DFT results

Ti2ZrMoS8 [No. 12] by PBEsol+DMFT → largest lasting moment of a d shell in the paramagnet 1.083 μB, largest instantaneous moment of a d shell 2.016 μB
LaTaO4 [Cmc21], Mo substituting for La, 1 in 4 by PBEsol+DMFT → largest lasting moment of a d shell in the paramagnet 2.782 μB, largest instantaneous moment of a d shell 2.947 μB
TaNbC2 [I41/amd], (001) surface, 4.4 Å film by PBEsol+DMFT → largest lasting moment of a d shell in the paramagnet 0.062 μB, largest instantaneous moment of a d shell 1.665 μB, mass enhancement of the quasiparticles 1.036
CoPtF6 [P-31c], neutral Co interstitial, 48-atom cell by PBEsol+DMFT → largest lasting moment of a d shell in the paramagnet 2.911 μB, largest instantaneous moment of a d shell 2.929 μB
MnSbS2Cl(010) surface [No. 62], 5.7-Å-thick slab by PBEsol+DMFT (remark: not the ground state) → largest lasting moment of a d shell in the paramagnet 4.826 μB, largest instantaneous moment of a d shell 4.845 μB
Sc3CoIn2(110) surface [No. 123], 4.5-Å-thick slab by PBEsol+DMFT → largest lasting moment of a d shell in the paramagnet 0.265 μB, largest instantaneous moment of a d shell 1.471 μB, mass enhancement of the quasiparticles 1.129
IrNiSi [P4/nmm], neutral Ir-on-Ni antisite, 24-atom cell by PBEsol+DMFT → largest lasting moment of a d shell in the paramagnet 0.074 μB, largest instantaneous moment of a d shell 0.987 μB
Hf3Pd2Al3 [No. 189] by PBEsol+DMFT → largest lasting moment of a d shell in the paramagnet 0.022 μB, largest instantaneous moment of a d shell 0.846 μB, mass enhancement of the quasiparticles 1.006